{"compound": "TiRhAs", "space_group": "Pnma, No. 62", "method": "r2SCAN+rVV10", "shear modulus G [GPa]": 85, "E [GPa]": 224}
{"compound": "Zr2Ir6B", "space_group": "Fm-3m", "method": "r²SCAN", "shear modulus G [GPa]": 153, "E [GPa]": 391}
{"compound": "CeCoB₄", "space_group": "I4/mmm, No. 139", "method": "r²SCAN", "shear modulus G [GPa]": 169.3, "E [GPa]": 398}
{"compound": "Cs₃RbPb₂Sn₂", "space_group": "Ibca, No. 73", "method": "r2SCAN+rVV10", "shear modulus G [GPa]": 7, "E [GPa]": 18}
{"compound": "Cu4Nb3WO12", "space_group": "R-3", "method": "r²SCAN", "shear modulus G [GPa]": 64, "E [GPa]": 177}
{"compound": "Zr3Be3Si2B", "space_group": "Fdd2", "method": "r²SCAN", "shear modulus G [GPa]": 128, "E [GPa]": 301}
{"compound": "LiCa₂CuSeS₂", "space_group": "R3̄m, No. 166", "method": "r²SCAN", "shear modulus G [GPa]": 27, "E [GPa]": 71}
{"compound": "HgGeSb₂", "space_group": "I4̄2d, No. 122", "method": "r2SCAN+rVV10", "shear modulus G [GPa]": 24, "E [GPa]": 61}
{"compound": "NaPd2Pb", "space_group": "Fm-3m", "method": "r2SCAN+rVV10", "shear modulus G [GPa]": 20, "E [GPa]": 57}
{"compound": "PbOs2O6", "space_group": "P-31m", "method": "r²SCAN", "shear modulus G [GPa]": 43, "E [GPa]": 113}
{"compound": "MoMnIr6", "space_group": "P-6m2", "method": "r²SCAN", "shear modulus G [GPa]": 172, "E [GPa]": 439}
{"compound": "HfNi₆Si", "space_group": "P4/mmm, No. 123", "method": "r²SCAN", "shear modulus G [GPa]": 95, "E [GPa]": 249}
{"compound": "ZnWO₃", "space_group": "C2/m, No. 12", "method": "r2SCAN+U", "shear modulus G [GPa]": 46, "E [GPa]": 127}
{"compound": "FeF4", "space_group": "I41/amd", "method": "r²SCAN", "shear modulus G [GPa]": 39, "E [GPa]": 97}
{"compound": "BPN₂", "space_group": "Pmn2₁, No. 31", "method": "r²SCAN", "shear modulus G [GPa]": 153, "E [GPa]": 365}
{"compound": "Y2Co2Pd", "space_group": "I4/mmm", "method": "r²SCAN", "shear modulus G [GPa]": 24, "E [GPa]": 66}
{"compound": "Ba₂Sn₂Te", "space_group": "I4/mmm, No. 139", "method": "r²SCAN", "shear modulus G [GPa]": 14, "E [GPa]": 36}
{"compound": "Ta₂AsTe₂", "space_group": "R3̄m, No. 166", "method": "GGA-PBEsol", "shear modulus G [GPa]": 16, "E [GPa]": 43}
{"compound": "P₄S₁₀", "space_group": "P1̄, No. 2", "method": "r2SCAN+rVV10", "shear modulus G [GPa]": 6, "E [GPa]": 15}
{"compound": "TiMnH", "space_group": "P4/mmm", "method": "r²SCAN", "shear modulus G [GPa]": 93, "E [GPa]": 221}
{"compound": "Mg2SnGeP4", "space_group": "Pc", "method": "r²SCAN", "shear modulus G [GPa]": 32, "E [GPa]": 82}
{"compound": "Sr₈Mo₆O₂₁", "space_group": "P1, No. 1", "method": "r²SCAN", "shear modulus G [GPa]": 66, "E [GPa]": 171}
{"compound": "MnCr2O4", "space_group": "Fd-3m", "method": "r²SCAN", "shear modulus G [GPa]": 65, "E [GPa]": 176}
{"compound": "ε-Fe₅Al₈", "method": "r²SCAN", "shear modulus G [GPa]": 55, "E [GPa]": 145}